Simulation summary

double perovskite Ba2CoMoO6, +2% biaxial strain in the (001) plane by r2SCAN meta-GGA (remark: doubtful: the cells may differ in a second way, such as a distortion that only some of them made, so their differences needn't come from the stated change) => near-Fermi-level density of states (DOS, window half-width ≈ 0.2 eV) 0.296 states/eV per atom, strain energy Es -5.357 meV atom⁻¹, average in-plane stress (tensile positive) 2.076 GPa
K2BrI (#123), +2.25% shear strain between [100] and [001] by GW (G0W0@PBE) => computed band gap 5.0 eV
CoPtPdMn (#47) by DFT (PBE) => magnetic moment per atom 0.0 μ_B/atom
zinc-blende ZnS (#216) by PBE+D3(BJ) (remark: doubtful: it includes the strain energy of another functional's geometry) => formation energy -0.9 eV atom⁻¹; vs lab value: formation enthalpy -203 kJ/mol (β)
Cu2PbGeS4 (#82), -1.2% biaxial strain in the (001) plane by WC => effective mass of electrons 0.45 m_0
GaAl2P3 (#44) by r2SCAN+rVV10 (remark: doubtful) => effective mass of electrons 0.33 m_0
Mn2SbPb (#187), +1% biaxial strain in the (0001) plane by MS2 => near-Fermi-level density of states (DOS, window half-width ≈ 0.2 eV) 0.424 states/eV per atom, mean Fermi speed 6.046 10⁵ m/s, electron spin polarization in an energy window around EF 2.50 %, largest single-site spin moment (m_max) 3.551 μ_B
HInO2 (Pmn21) by DFT-LDA => formation energy -1.8 eV atom⁻¹